formula & functional & remark & result \\
\hline
a single Cu adatom on Cu(100) with Ga in a quarter of its top layer & PBEsol & not checked against measurements; the added element's arrangement is assumed & hopping barrier along the easiest diffusion direction 0.595 eV; activation energy for adatom exchange with a surface atom 0.560 eV \\
Ru monomer on W(110) with a quarter of the first-layer atoms replaced by Ga & RPBE & not checked against measurements; the added element's arrangement is assumed & hopping barrier along the easiest diffusion direction 1.173 eV; activation energy for adatom exchange with a surface atom 0.901 eV \\
Ru self-adatom on Ru(0001) with 25 at.% Ni in the outermost layer & r2SCAN+rVV10 & not checked against measurements; the added element's arrangement is assumed & hopping barrier along the easiest diffusion direction 0.707 eV \\